Simulation summary

Within DFT-PBE, S substituting for O (site 2 of 6) in Ga3AlO6 (Cm) (1 in 18) is found to have a substitution energy E<sub>sub</sub> of 4.1 eV.